Tl4PbCdO8 (space group R3m)
functional: DFT-r2SCAN
avg. Bader charge (Tl): 1.40 e
avg. Bader charge (Pb): 1.97 e
avg. Bader charge (Cd): 1.26 e
avg. Bader charge (O): -1.11 e